compound & case & theory & remark & result \\
\hline
face-centered cubic Co & substitutional vanadium impurity & PBEsol & - & local moment of the impurity atom -0.9 Bohr magnetons; change in total magnetic moment due to the defect -5.7 Bohr magnetons \\
isolated Y atom on free-standing monolayer 1H-MoS2 with one ring bounded by three vacant S columns & adsorption geometry, 75-atom sheet under periodic boundary conditions & r2SCAN+rVV10 & - & highest occupied eigenvalue aligned to the electrostatic vacuum potential on the atom's side -5.27 eV; LUMO energy referenced to vacuum at the atom-bearing face -4.81 eV \\
an O vacancy near the interface of amorphous SiO2 on amorphous InGaZnO4 (model 2) & 5.7 Å into the amorphous SiO2 from interface 2, at a site bonded to 2 Si, Fermi level at the VBM of amorphous InGaZnO4, against O2 molecules & r²SCAN & one site in one model; not converged with the cell's size; not checked against measurements & formation energy (q = +1) 4.24 eV \\
the gas-phase dissociative electron attachment e⁻ + ZnMeCl → ZnCl⁻ + CH3 & - & B2GP-PLYP-D3(BJ)//ωB97X-D3(BJ) & not checked against measurements & 0 K thermochemical threshold energy 1.02 eV \\
tetragonal (P42/nmc) Hf0.5Zr0.5O2 with Al on 3.12% of the cation sites, Sc on 3.12% of the cation sites and compensating vacancies on 1.56% of the O sites & stress-free, one quasi-random Hf15Zr15AlScO63 cell & HSE06 & the same calculation in r2SCAN+rVV10 missed its lab check; the tetragonal cell is distorted, and is tetragonal only on average & mean static dielectric constant at fixed strain 31.6; minimum principal value of the static relative permittivity tensor at fixed strain 19.8; intermediate principal static dielectric constant (strain-clamped) 35.2; largest principal static relative permittivity ε^S 39.8 \\
cubic In2O3 & substitutional Zn impurity at the In site, charge +1, spin 1, on the In site with 6 O at a mean 2.19 Å, about C2 symmetry, nucleus: In with 6 O at 2.15 to 2.26 Å, 2.26 Å from the atom with the most spin, mean of 2 alike & PBEsol on HSE06 geometries & a lower, rearranged state exists & C_Q(¹¹⁵In) 156 MHz; net spin within the atom's Voronoi cell -0.004 electrons \\
adsorbate-free m-HfO2(-111) & reaction Hf(SCH3)2* + CH3SH(g) → Hf(SCH3)3* + H* (on O) at a top Hf atom (originally bonded to 6 O), A = 1.31 nm² per surface cell & ωB97M-V//r2SCAN+rVV10 & not checked against measurements; a state may be metastable & ΔE of ligand uptake 0.40 eV \\
solid Zn(C9H16NO2)2 (C9H16NO2 has SMILES COCCCN=C(C)C=C(C)[O-]) & P2/c phase, molecular solid, 2 formula units in each primitive cell & r2SCAN+rVV10//rev-vdW-DF2 & the same calculation in rev-vdW-DF2 missed its lab check on differences between like compounds & electronic sublimation energy (no vibrational corrections) 183.9 kJ/mol; heat of sublimation at 298 K 179.6 kJ/mol \\